Computed values

Ti4WC5 (space group R-3m, #166), +1% [0001] uniaxial strain | GGA-PBEsol | DOS near E_F (about ±0.2 eV) 0.234 states/eV per atom | strain energy 1.351 meV per atom | applied uniaxial stress (σ > 0 for tension) 4.615 GPa
CuSiP2 (space group I-42d), +2.4% biaxial strain in the (001) plane | GGA-PBE | lattice parameter a 5.445 Å | cell length c 10.03 Å | D_calc 3.432 g cm⁻³ | average distance from each atom to its closest neighbor 2.294 Å | shortest Si nearest-neighbour distance 2.290 Å | longest Si–neighbour distance in the first coordination sphere 2.290 Å
SnGe2SeTe2 (space group Imm2, #44), +3.6% biaxial strain parallel to (001) | revPBE (remark: doubtful: the gap is so narrow that the bands may be crossed or inverted) | calculated bandgap 0.06 eV
NaAlGe (space group P4/nmm, #129) | LAK | calculated bandgap 0.00 eV
hcp Ag (space group P63/mmc), -3% biaxial strain in the (0001) plane, other dimensions held | SCC-DFTB (tight binding) | DOS near E_F (about ±0.2 eV) 0.338 states/eV per atom | mean Fermi speed 11.50 10⁵ m/s | strain energy 26.97 meV per atom | mean in-plane stress (negative in compression) -7.729 GPa
Na2GeO3 (space group Cmc21, #36), 10 GPa | HSE06@PBE | calculated direct band gap 5.458 eV
In2Al3P4As (space group R3m, #160) | GGA-PBEsol | S-wave velocity of the polycrystalline material 3.204 km/s | Debye temperature from elastic wave velocities 374.8 K
Sn3S4Se2, freestanding sheet, uniaxially strained in-plane by +0.75%, normal to a shortest lattice vector | PBE+D3 | valence band maximum below the vacuum level 6.20 eV
Cd2STe (space group P-4m2), +1.5% biaxial strain in the (110) plane, other dimensions held | Stillinger-Weber (force field) (remark: without LO-TO splitting) | top zone-centre optical mode 353 cm-1
NaGdTi2O6 (space group Pmn21, #31) | PBE+U | E_form -3.42 eV per atom
Sc2InGaN4 (space group I4/mmm, #139), +3% biaxial strain parallel to (001) | MACE-MPA-0 (machine-learned potential) | strain energy 19.32 meV per atom | mean in-plane stress (negative in compression) 8.400 GPa
La2TiMnO6 (space group Fm-3m) | AM05 | total magnetic moment per atom 0.10 Bohr magnetons per atom
LaYH6O6 (space group P-6), -1.2% biaxial strain in the (0001) plane | GGA-PBEsol | m_e* 0.54 m0
YLuAl2O6 (space group P-3m1, #164) | MACE-MPA-0+D3(BJ) (machine-learned potential) | elastic modulus C44 142.9 GPa
HfSSe, freestanding sheet, +0.8% uniaxial strain along the shortest lattice vector | r²SCAN (remark: doubtful) | electron affinity 4.91 eV
Sb4As3I3 (space group Cm), +1.5% uniaxial strain along [001] | PBE+D3(BJ) | average volume per atom 30.3 Å³ per atom